Simulation summary

At the r²SCAN+rVV10//rev-vdW-DF2 level, RhCl(CO)2 adsorbed on Rh(111) precovered with 6.0 CH3 per nm² (1.01 nm² cell) (remark: the same calculation in rev-vdW-DF2 missed its lab check on clean surfaces; the search may have missed a lower arrangement of the layer; the slab's lower magnetic state isn't used) shows an adsorption energy (negative if bound) of -3.58 eV and a change in adsorption energy from the clean surface (positive if weaker) of 0.56 eV.

At the optB88-vdW//rev-vdW-DF2 level, surface-bound SiClF₃ on silicon-terminated TaSi₂(101̄2) (remark: the same calculation in rev-vdW-DF2 missed its lab check) shows an adsorption energy (negative if bound) of -0.37 eV and a formation energy (against HF(g), SiH4(g), HCl(g) and H2(g)) of -5.19 eV.

At the HSE06-D3//r²SCAN+rVV10 level, SO₂ on a clean silicon (100) surface, p(2×2) reconstruction with asymmetric (buckled) dimers (non-dissociative adsorption, θ = 0.85 nm⁻²) (remark: the same calculation in r2SCAN+rVV10 missed its lab check) shows an adsorption energy (negative if bound) of -2.90 eV.

According to rev-vdW-DF2, clean RuAl(110) with adsorbed WOCl₄ (non-dissociative adsorption, θ = 1.00 nm⁻²) (remark: the same calculation in r2SCAN+rVV10 missed its lab check; at best metastable, as a reacted form is lower in r2SCAN+rVV10) has an adsorption energy (negative if bound) of -3.15 eV.

According to RPA+rSE@PBEsol//r²SCAN+rVV10, CH4 adsorbed on α-quartz SiO2(0001) with 9.7 geminal silanols per nm² (coverage 0.70 per nm², intact) (remark: the same calculation in CCSD(T)-corrected RPA+rSE missed its lab check) has an adsorption energy (negative if bound) of -0.13 eV.

At the r²SCAN+rVV10 level, WF₆ on fluorinated bixbyite Y₂O₃(111) (3.1 bridging F/nm²) (non-dissociative adsorption, θ = 0.52 nm⁻²) (remark: not checked against measurements) shows an adsorption energy (negative if bound) of -2.86 eV.

According to RPBE-D3//r²SCAN+rVV10, SiF₄ adsorbate on dimerized Si₀.₅Ge₀.₅(100), 2×1 reconstruction, every dimer atom carrying exactly one Cl (non-dissociative adsorption, θ = 0.82 nm⁻²) (remark: not checked against measurements; one random arrangement of the alloy) has an adsorption energy (negative if bound) of -0.14 eV.

According to vdW-DF2, Hf(OMe)4 adsorbed on bare Ru(0001) (non-dissociative adsorption, θ = 0.99 nm⁻²) (remark: the same calculation in r2SCAN+rVV10 missed its lab check; counts from the monomer, though the vapour can be largely dimers) has an adsorption energy (negative if bound) of -1.53 eV.

According to RPBE//rev-vdW-DF2, HCN adsorbed on the Si-terminated TiSi(210) surface (b < c < a) (remark: the same calculation in rev-vdW-DF2 missed its lab check) has an adsorption energy (negative if bound) of -0.95 eV and a formation energy (against CH4(g), NH3(g) and H2(g)) of 2.26 eV.

At the RPBE//rev-vdW-DF2 level, MoH2Cp2 adsorbed on Si-terminated tetragonal MoSi2(112) (remark: the same calculation in rev-vdW-DF2 missed its lab check; some starts fell apart, so it may be short-lived) shows an adsorption energy (negative if bound) of -0.10 eV and a formation energy (against Mo(s), CH4(g) and H2(g)) of 13.02 eV.

At the rev-vdW-DF2 level, SiCl₄ on clean Mo(110) (non-dissociative adsorption, θ = 0.89 nm⁻²) (remark: the same calculation in r2SCAN+rVV10 missed its lab check; at best metastable, as a reacted form is lower in r2SCAN+rVV10) shows an adsorption energy (negative if bound) of -0.67 eV.

According to r²SCAN+rVV10//rev-vdW-DF2, SiBr₄ adsorbed on the Si-terminated HfSi(210) surface (b < c < a) (remark: the same calculation in rev-vdW-DF2 missed its lab check) has an adsorption energy (negative if bound) of -0.89 eV and a formation energy (against HBr(g), SiH4(g) and H2(g)) of -4.02 eV.

At the r²SCAN+rVV10 level, bis(1-dimethylamino-2-methyl-2-propoxo)nickel adsorbed on hydroxylated α-Al2O3(0001), with 15.3 bridging OH per nm² (non-dissociative adsorption, θ = 0.73 nm⁻²) (remark: not checked against measurements) shows an adsorption energy (negative if bound) of -1.24 eV.

According to vdW-DF2, clean TiN(100) with adsorbed N₂H₄ (non-dissociative adsorption, θ = 0.86 nm⁻²) (remark: the same calculation in r2SCAN+rVV10 missed its lab check) has an adsorption energy (negative if bound) of -0.95 eV.

At the RPBE-D3//r²SCAN+rVV10 level, N₂O on fluorinated monoclinic HfO₂(1̄11) with 18.3 F/nm² (non-dissociative adsorption, θ = 0.76 nm⁻²) (remark: not checked against measurements; the surface is metastable, as it has a lower form) shows an adsorption energy (negative if bound) of -0.05 eV.

According to ωB97M-V//r²SCAN+rVV10, Si₂H₆ adsorbed on the clean m-ZrO₂(1̄11) surface (non-dissociative adsorption, θ = 0.75 nm⁻²) (remark: not checked against measurements; at best metastable, as a reacted form is lower in r2SCAN+rVV10) has an adsorption energy (negative if bound) of -1.05 eV.